crystal & system & theory & remark & result \\
\hline
O_i in a melt-quenched a-InGaZnO$_{4}$ model, dT/dt = -3 K/ps during the quench & at a site where it rests at charge 0 as a peroxide ion, with O bonded to Ga at 1.98 Å, In at 2.13 Å, and O bonded to Zn at 2.01 Å, In at 2.23 Å, Fermi level at the conduction band minimum, against ½O2 & r2SCAN meta-GGA & a learned potential made the glass; not checked against measurements, and a related check on crystals missed; one site in one model & formation energy (charge 0) 1.11 eV; formation energy (charge -2) -0.56 eV \\
C* on Rh(111) with 5.0 pre-adsorbed CH$_{3}$C* per nm² & supercell area of 1.01 nm² & rev-vdW-DF2 & this method missed its lab check on clean surfaces & formation energy (against CH4(g) and H2(g)) 1.54 eV; change in adsorption energy from the clean surface (positive if weaker) 0.14 eV \\
Ru(PF$_{2}$)(PF$_{3}$)$_{2}$(ads) on Ru(0001) & - & r²SCAN+rVV10//rev-vdW-DF2 & the same calculation in rev-vdW-DF2 missed its lab check & formation energy (against Ru(s), HF(g), PH3(g) and H2(g)) -8.55 eV \\
atomic Mo adsorbed on Mo(110) precovered with 8.9 C per nm² & 1.12 nm² cell & r²SCAN+rVV10//rev-vdW-DF2 & the same calculation in rev-vdW-DF2 missed its lab check on clean surfaces; the surface itself rearranges; the layer rearranges into a lower form than its reference; may include a further rebuilding of the surface & formation energy (against Mo(s)) 0.02 eV; change in adsorption energy from the clean surface (positive if weaker) -1.16 eV \\
Si-terminated C49-TiSi$_{2}$(021) slab (cell edges a < c < b) with adsorbed SiFCH$_{3}$ & - & r²SCAN+rVV10//rev-vdW-DF2 & the same calculation in rev-vdW-DF2 missed its lab check & formation energy (against CH4(g), SiH4(g), HF(g) and H2(g)) -1.76 eV \\
cyclo[CCCH2CHCCCH2CH] adsorbed on Ir(111) & - & rev-vdW-DF2 & this method missed its lab check & formation energy (against CH4(g) and H2(g)) 7.50 eV \\